Calculated properties

La₂Pd₂Sn(100) surface (space group No. 127), 7.8 Å film
functional: HSE06 hybrid DFT
computed bandgap: 0.00 eV

BaIr(10-10) surface (space group No. 194), 11.3 Å film
functional: DFT (PBEsol)
computed bandgap: 0.00 eV